Ag2CdGeTe4 [#82] was studied in the study of doping limits (r²SCAN, against HSE06's band edges), where its p-type doping limit above the VBM equals 0.03 eV and its E_CBM − E_pin for n-type doping equals 0.21 eV.
CuIn5S8 thiospinel was studied in the study of doping limits (r²SCAN, against HSE06's band edges), where its p-type doping limit above the VBM equals 0.56 eV and its E_CBM − E_pin for n-type doping equals -0.63 eV.